orthorhombic Au₇Sb₃ [#71]
functional: r2SCAN
unscreened Drude ħω_p: 6.52 eV
lowest principal unscreened plasma frequency: 5.89 eV
lowest plasmon frequency: 8.99 eV
plasmonic quality factor −ε1/ε2 at 633 nm: 1.2
total solar absorptance of an opaque surface: 19 %
light transmittance τv of a 10 nm layer: 18 %

La3SbPO [P21/m]
functional: r²SCAN+rVV10
unscreened Drude ħω_p: 2.15 eV
lowest principal unscreened plasma frequency: 1.72 eV
lowest plasmon frequency: 12.15 eV
total solar absorptance of an opaque surface: 70 %
light transmittance τv of a 10 nm layer: 52 %
hyperbolic window width: 0.00 eV

W5Mo7 [P2/m]
functional: r2SCAN
unscreened Drude ħω_p: 7.72 eV
lowest plasmon frequency: 10.84 eV
total solar absorptance of an opaque surface: 36 %
light transmittance τv of a 10 nm layer: 15 %
hyperbolic window width: 0.00 eV
average interband dielectric loss factor ε″ over the 800–2500 nm band: 21

cubic Ta₆NiAu [#200]
functional: r2SCAN
unscreened Drude ħω_p: 3.92 eV
lowest plasmon frequency: 20.38 eV
plasmonic quality factor −ε1/ε2 at 633 nm: 0.02
total solar absorptance of an opaque surface: 34 %
light transmittance τv of a 10 nm layer: 12 %
average interband dielectric loss factor ε″ over the 800–2500 nm band: 59

cubic Sc₂CoPt [#225]
functional: r2SCAN
unscreened Drude ħω_p: 4.30 eV
lowest plasmon frequency: 12.26 eV
plasmonic quality factor −ε1/ε2 at 633 nm: 0.07
total solar absorptance of an opaque surface: 48 %
light transmittance τv of a 10 nm layer: 32 %
average interband dielectric loss factor ε″ over the 800–2500 nm band: 24

orthorhombic La₅RuGe₂ [#55]
functional: r2SCAN
unscreened Drude ħω_p: 2.07 eV
lowest principal unscreened plasma frequency: 1.94 eV
lowest plasmon frequency: 12.06 eV
total solar absorptance of an opaque surface: 47 %
light transmittance τv of a 10 nm layer: 25 %
hyperbolic window width: 0.00 eV

Mg8Au3Bi2 [Cmmm]
functional: r2SCAN
unscreened Drude ħω_p: 3.28 eV
lowest principal unscreened plasma frequency: 2.98 eV
lowest plasmon frequency: 10.88 eV
total solar absorptance of an opaque surface: 44 %
light transmittance τv of a 10 nm layer: 24 %
hyperbolic window width: 0.00 eV

Y6SnTe3S2 [C2/m]
functional: r²SCAN+rVV10
unscreened Drude ħω_p: 3.42 eV
lowest principal unscreened plasma frequency: 2.48 eV
lowest plasmon frequency: 16.13 eV
total solar absorptance of an opaque surface: 57 %
light transmittance τv of a 10 nm layer: 47 %
hyperbolic window width: 0.45 eV

hexagonal SrPtGa [#194]
functional: r2SCAN
unscreened Drude ħω_p: 5.53 eV
lowest principal unscreened plasma frequency: 4.06 eV
lowest plasmon frequency: 11.59 eV
plasmonic quality factor −ε1/ε2 at 633 nm: 0.56
total solar absorptance of an opaque surface: 37 %
light transmittance τv of a 10 nm layer: 43 %

HfTiMoAu [P4mm]
functional: r2SCAN
unscreened Drude ħω_p: 4.55 eV
lowest principal unscreened plasma frequency: 4.32 eV
lowest plasmon frequency: 13.13 eV
total solar absorptance of an opaque surface: 43 %
light transmittance τv of a 10 nm layer: 18 %
hyperbolic window width: 0.00 eV

Ba4BiTe3 [Pm-3m]
functional: r²SCAN+rVV10
unscreened Drude ħω_p: 1.76 eV
lowest plasmon frequency: 0.79 eV
width of the transparency window above the plasmon: 0.25 eV
total solar absorptance of an opaque surface: 80 %
light transmittance τv of a 10 nm layer: 77 %
average interband dielectric loss factor ε″ over the 800–2500 nm band: 0.84

monoclinic ScAu₆In [#12]
functional: r2SCAN
unscreened Drude ħω_p: 4.79 eV
lowest principal unscreened plasma frequency: 4.13 eV
lowest plasmon frequency: 10.48 eV
plasmonic quality factor −ε1/ε2 at 633 nm: 0.46
total solar absorptance of an opaque surface: 34 %
light transmittance τv of a 10 nm layer: 21 %

orthorhombic Ta₃AlB₄ [#47]
functional: r2SCAN
unscreened Drude ħω_p: 4.64 eV
lowest principal unscreened plasma frequency: 3.51 eV
lowest plasmon frequency: 22.66 eV
total solar absorptance of an opaque surface: 44 %
light transmittance τv of a 10 nm layer: 19 %
hyperbolic window width: 0.00 eV

cubic PuRu₃C [#221]
functional: r2SCAN
unscreened Drude ħω_p: 4.31 eV
lowest principal unscreened plasma frequency: 4.14 eV
lowest plasmon frequency: 12.84 eV
total solar absorptance of an opaque surface: 45 %
light transmittance τv of a 10 nm layer: 19 %
average interband dielectric loss factor ε″ over the 800–2500 nm band: 32

CoPtZn2 [P4/mmm]
functional: r2SCAN
unscreened Drude ħω_p: 5.13 eV
lowest plasmon frequency: 15.48 eV
plasmonic quality factor −ε1/ε2 at 633 nm: 0.33
total solar absorptance of an opaque surface: 36 %
light transmittance τv of a 10 nm layer: 21 %
average interband dielectric loss factor ε″ over the 800–2500 nm band: 38

orthorhombic Pd₆Zn₅ [#71]
functional: r2SCAN
unscreened Drude ħω_p: 5.34 eV
lowest principal unscreened plasma frequency: 5.12 eV
plasmonic quality factor −ε1/ε2 at 633 nm: 0.42
total solar absorptance of an opaque surface: 36 %
light transmittance τv of a 10 nm layer: 30 %
hyperbolic window width: 0.00 eV

Ti2RhAu [P4/mmm]
functional: r2SCAN
unscreened Drude ħω_p: 4.83 eV
lowest principal unscreened plasma frequency: 4.45 eV
lowest plasmon frequency: 12.55 eV
plasmonic quality factor −ε1/ε2 at 633 nm: 0.20
total solar absorptance of an opaque surface: 38 %
light transmittance τv of a 10 nm layer: 25 %

tetragonal Ca₂Pd₃AgSn₄ [#115]
functional: r2SCAN
unscreened Drude ħω_p: 5.26 eV
lowest principal unscreened plasma frequency: 4.14 eV
lowest plasmon frequency: 11.91 eV
plasmonic quality factor −ε1/ε2 at 633 nm: 1.3
total solar absorptance of an opaque surface: 32 %
light transmittance τv of a 10 nm layer: 46 %

NdCoSi2 [Cmcm]
functional: r2SCAN
unscreened Drude ħω_p: 4.41 eV
lowest principal unscreened plasma frequency: 2.66 eV
lowest plasmon frequency: 16.32 eV
total solar absorptance of an opaque surface: 48 %
light transmittance τv of a 10 nm layer: 35 %
hyperbolic window width: 0.00 eV

monoclinic Mg₈Cu₂Au [#12]
functional: r2SCAN
unscreened Drude ħω_p: 6.49 eV
lowest principal unscreened plasma frequency: 5.81 eV
lowest plasmon frequency: 10.75 eV
plasmonic quality factor −ε1/ε2 at 633 nm: 1.6
total solar absorptance of an opaque surface: 19 %
light transmittance τv of a 10 nm layer: 23 %

tetragonal ScV₄Mn₅ [#123]
functional: r2SCAN
unscreened Drude ħω_p: 4.09 eV
lowest principal unscreened plasma frequency: 2.25 eV
lowest plasmon frequency: 14.85 eV
total solar absorptance of an opaque surface: 46 %
light transmittance τv of a 10 nm layer: 27 %
hyperbolic window width: 0.00 eV

orthorhombic Sc₆PdCu₅ [#65]
functional: r2SCAN
unscreened Drude ħω_p: 4.57 eV
lowest principal unscreened plasma frequency: 4.35 eV
lowest plasmon frequency: 12.82 eV
plasmonic quality factor −ε1/ε2 at 633 nm: 0.58
total solar absorptance of an opaque surface: 39 %
light transmittance τv of a 10 nm layer: 55 %

Ti2PdC [P63/mmc]
functional: r2SCAN
unscreened Drude ħω_p: 3.94 eV
lowest principal unscreened plasma frequency: 3.79 eV
lowest plasmon frequency: 10.85 eV
total solar absorptance of an opaque surface: 46 %
light transmittance τv of a 10 nm layer: 28 %
hyperbolic window width: 0.00 eV

monoclinic LaGa₂Al [#12]
functional: r2SCAN
unscreened Drude ħω_p: 2.67 eV
lowest principal unscreened plasma frequency: 2.24 eV
lowest plasmon frequency: 13.58 eV
total solar absorptance of an opaque surface: 43 %
light transmittance τv of a 10 nm layer: 18 %
hyperbolic window width: 0.00 eV

tetragonal Ca₄Rh [#141]
functional: r2SCAN
unscreened Drude ħω_p: 2.80 eV
lowest principal unscreened plasma frequency: 2.62 eV
lowest plasmon frequency: 6.22 eV
plasmonic quality factor −ε1/ε2 at 633 nm: 0.82
total solar absorptance of an opaque surface: 37 %
light transmittance τv of a 10 nm layer: 52 %

monoclinic K₆Au₂HgO [#12]
functional: r2SCAN
unscreened Drude ħω_p: 1.91 eV
lowest principal unscreened plasma frequency: 1.56 eV
total solar absorptance of an opaque surface: 70 %
light transmittance τv of a 10 nm layer: 64 %
hyperbolic window width: 0.53 eV
average interband dielectric loss factor ε″ over the 800–2500 nm band: 8.4

tetragonal HfCu [#129]
functional: r2SCAN
unscreened Drude ħω_p: 4.87 eV
lowest principal unscreened plasma frequency: 3.81 eV
lowest plasmon frequency: 13.26 eV
total solar absorptance of an opaque surface: 45 %
light transmittance τv of a 10 nm layer: 18 %
hyperbolic window width: 0.00 eV

cubic YIr₃B [#221]
functional: r2SCAN
unscreened Drude ħω_p: 4.04 eV
lowest plasmon frequency: 14.10 eV
total solar absorptance of an opaque surface: 50 %
light transmittance τv of a 10 nm layer: 23 %
average interband dielectric loss factor ε″ over the 800–2500 nm band: 19

Ni7ZnAs2 [I4/mmm]
functional: r2SCAN
unscreened Drude ħω_p: 4.05 eV
lowest principal unscreened plasma frequency: 3.78 eV
lowest plasmon frequency: 17.08 eV
plasmonic quality factor −ε1/ε2 at 633 nm: 0.46
total solar absorptance of an opaque surface: 36 %
light transmittance τv of a 10 nm layer: 27 %

tetragonal MnIrPtAl [#119]
functional: r2SCAN
unscreened Drude ħω_p: 3.69 eV
lowest principal unscreened plasma frequency: 3.09 eV
lowest plasmon frequency: 17.94 eV
total solar absorptance of an opaque surface: 41 %
light transmittance τv of a 10 nm layer: 16 %
hyperbolic window width: 0.01 eV

Ti3Ir2Au [P4/mmm]
functional: r2SCAN
unscreened Drude ħω_p: 4.50 eV
lowest principal unscreened plasma frequency: 3.58 eV
lowest plasmon frequency: 12.48 eV
total solar absorptance of an opaque surface: 42 %
light transmittance τv of a 10 nm layer: 18 %
hyperbolic window width: 0.00 eV

orthorhombic Ba₂CuZn [#38]
functional: r2SCAN
unscreened Drude ħω_p: 3.18 eV
lowest principal unscreened plasma frequency: 2.61 eV
lowest plasmon frequency: 6.83 eV
plasmonic quality factor −ε1/ε2 at 633 nm: 1.1
total solar absorptance of an opaque surface: 36 %
light transmittance τv of a 10 nm layer: 49 %